## O2 Si1 (P3121, no. 152), α-quartz structure, in uniaxial strain normal to (0001), lateral lattice held
r2SCAN meta-GGA results
bond distance r_Si–O (bond with the largest elongation, ε_tensile = 13.5%): 1.634 Å
bond distance r_Si–O (bond with the largest elongation, ε_tensile = 15%): 1.641 Å
bond distance r_Si–O (bond with the largest elongation, ε_tensile = 18%): 1.654 Å
bond distance r_Si–O (bond with the largest elongation, ε_tensile = 21%): 1.669 Å
bond distance r_Si–O (bond with the largest elongation, ε_tensile = 24%): 1.684 Å
bond distance r_Si–O (bond with the largest elongation, ε_tensile = 27%): 1.700 Å